{"formula": "ZrMg2S3O", "sg": "Cm", "xc": "HSE06", "calculated bandgap [eV]": 3.09}